Simulation summary

compound, space group, system, method, remark, result
diffusion of the Si self-interstitial along the coincidence interface of tetragonal MoSi2(110) with Ru(0001), -, "matched at 7:19 surface cells, rotated by 4.2°, Ru strained by 1.6% and 1.3%", RPBE, "the same calculation in r2SCAN missed its lab check; an idealized interface; metastable, as the host can rebuild around the defect; the defect probably lies lower away from the interface", "ΔE_seg (reference: same defect in bulk MoSi₂, negative = segregation favored) -3.24 eV"
gaseous B(OEt)⁺, -, "doublet, cation of: ethoxoboron", ωB97X-D3(BJ), -, zero-point vibrational energy 1.982 eV
amorphous InGaZnO₄, -, "Ga atom (bonded to 5 O at 1.84 to 2.15 Å), undefected host, quenched structure no. 7", HSE06 on r2SCAN geometries, such values missed their lab check; a learned potential made the glass, ⁷¹Ga quadrupolar coupling constant C_Q 13.8 MHz
the gas-phase reaction InF3(CO) → InF3 + CO, -, -, CCSD(T)//PBE0-D3(BJ), -, BDE at 298 K 45.7 kJ mol⁻¹
elementary step CH₂OH* + * → CHOH* + H* on Rh(211), -, -, harmonic transition-state theory on optB88-vdW//rev-vdW-DF2, the same calculation in rev-vdW-DF2 missed its lab check on barriers, "log10(kf/s⁻¹) at 200 °C 11.0; log10(kf/s⁻¹) at 300 °C 11.4; log10(kf/s⁻¹) at 400 °C 11.7; lg(k_rev/s⁻¹) at 300 °C, site-normalised, unit coverages 7.2"
LaCu2Ge2, I4/mmm, r2SCAN structure, LAK, -, average Fermi velocity 8.09 ×10⁵ m/s
α-alumina, -, "O self-interstitial, charge 0, C2 symmetry, local vibrational mode: the only one, mainly a stretch of O-O", DFT (r2SCAN), "its lab check passed, but had no case like this", harmonic vibrational wavenumber 1018 cm-1; ω_harm (¹⁶O→¹⁸O at defect O) 991 cm-1; harmonic vibrational frequency with one ¹⁶O atom 1.46 Å from the defect's O replaced by ¹⁸O 991 cm-1
"hydroxylated monoclinic ZrO2(-111), with 4.5 bridging OH per nm²", -, "reaction O-H* + Hf(NMe2)4 → O-Hf(NMe2)3* + HNMe2 (Hf(NMe2)4 = tetrakis(dimethylamido)hafnium) at a full inhibitor layer of trimethoxy(propyl)silane (bound by Si(nPr)(OMe)3 + H* → SiC5H13O2* + CH4O; 2.3 per nm²), less one molecule per cell,, 1.33 nm² cell, gas at 10 Pa", transition-state theory on HSE06-D3(BJ)//r2SCAN+rVV10, not checked against measurements; with estimated vibrations, "Arrhenius activation energy of the reaction from the adsorbed state at 250 °C 0.24 eV; log10(k/s⁻¹) from the adsorbed state at 250 °C 10.8; log10 kr (reverse reaction, kr in s⁻¹) at 250 °C 6.2; log10 of the probability of reaction per gas-surface collision at 250 °C 0.0"
a-In-Ga-O (cation ratio In:Ga = 3:1), -, "In atom (bonded to 5 O; 3.46 Å from the defect) at interstitial H (charge +1; as a hydroxyl; nearest metals Ga at 2.5 Å, In at 2.7 Å, Ga at 2.9 Å, Ga at 3.2 Å and In at 3.2 Å)", LAK on r2SCAN geometries, "such values missed their lab check, which had only other elements; a learned potential made the glass", ¹¹⁵In C_Q 299 MHz
bare Ru(0001), -, "Cl atom (bonded to 3 Ru of the surface) of the adsorbed product of the step BCl3 → BCl2* + Cl*, coverage 0.99 per nm²", r2SCAN+rVV10, the product may have lower forms, shortest adsorbate–surface Cl–Ru distance 2.43 Å; Cl-Ru bond length to surface (max) 2.47 Å; vertical position with respect to the top non-H surface atom prior to adsorption 1.9 Å
a shorted capacitor of polar (Pca21) Hf0.5Zr0.5O2 (111) between Ru(0001) electrodes, -, "6 cation planes thick, ordered alloy, hcp Ru strained to fit the film, abrupt single-domain model, polarization counted from cubic fluorite, with 1/2 O removed and 1/2 F added for each outermost cation at its top interface, polarized away from the top interface, at the interface that the polarization points toward", r2SCAN+rVV10, not checked against measurements, areal density of contacts between oxygen in the film and ruthenium in the electrode 6.6 per nm²; minimum O(film)–Ru(electrode) interatomic distance d_min 2.04 Å; mean interfacial bond length between film O and electrode Ru 2.09 Å; areal density of contacts between zirconium in the film and ruthenium in the electrode 17.7 per nm²; minimum Zr(film)–Ru(electrode) interatomic distance d_min 2.94 Å; mean interfacial bond length between film Zr and electrode Ru 3.39 Å
α-cristobalite SiO2(101) with 4.9 single silanols per nm², -, "O atom (in Cl2HOSi; bonded to H and Si; accepting an H bond from O, donating an H bond to O) of the adsorbed product of the step O-SiCl3* + H2O → O-SiCl2(OH)* + HCl (earlier: SiCl4 binds at O-H and loses Cl as HCl), coverage 0.61 per nm²", r2SCAN on r2SCAN+rVV10 geometries, the product may have lower forms, O Bader charge (ground state) -1.48 e; atoms-in-molecules (AIM) charge on O with the core vacancy present and its charge counted -0.86 e; adsorbate Bader electron gain in the core-hole state (overstates charge transfer) 0.13